{"formula": "ZnAgSr2", "sg": "Amm2", "xc": "MN15-L", "density of states within about 0.2 eV of the Fermi level [states/eV per atom]": 0.730, "mean Fermi velocity [10⁵ m/s]": 3.918}
{"formula": "ilmenite-type MnNaCl3", "case": "+3% equibiaxial strain in (11-20), other strain components zero", "xc": "SevenNet-l3i5 (machine-learned potential)", "lowest optical phonon at the zone centre (negative if imaginary) [cm⁻¹]": 70.28}